DFT results

Measurements on AlPd2Hf (L2_1, Fm-3m) find a band gap of 0 eV (a metal, no gap). HSE06 gives AlPd2Hf (P4/mmm, #123) a theoretical band gap of 0.00 eV.
PET-OMat-S (machine-learned potential) predicts that Ga2NiFe5 (I4/mmm, #139) (remark: doubtful: the cell and its end members may not have kept one structure) has an energy of mixing from Fe3Ga and Ni3Ga in the Pm-3m structure of 12.64 meV/atom.
LDA+SOC predicts that rhodium metal (Rh) (P6_3/mmc, #194) has a mean Fermi velocity of 4.258 10⁵ m/s.
HLE16 predicts that zinc hexafluorozirconate (ZnZrF6) (R-3, #148) (-0.8% uniaxial strain parallel to [0001]) has a mean electronic relative permittivity of 1.926, a long-wavelength refractive index (mean over directions) of 1.388 and a birefringence (extraordinary less ordinary index) of -0.002.